Computed values

| Crystal | Symmetry | Case | Theory | Remark | Isotropic ¹⁷⁷Hf hyperfine coupling a [MHz] | Axial ¹⁷⁷Hf hyperfine coupling b (A∥ = a + 2b) [MHz] |
|---|---|---|---|---|---|---|
| monoclinic HfO2 | P21/c | vacancy of O next to a vacancy of O, charge -3, spin 1/2, on the O site with 4 Hf at a mean 2.20 Å and the O site with 4 Hf at a mean 2.20 Å, about Ci symmetry, nucleus: Hf with 7 O at 2.06 to 2.26 Å, 3.37 Å from the atom with the most spin, mean of 2 alike | DD-PBE0 on HSE06 geometries | hardly checked against measurements for such a metal; the orbital term is left out, and may be large; the isotropic part lacks core polarization | 11.4 | -0.18 |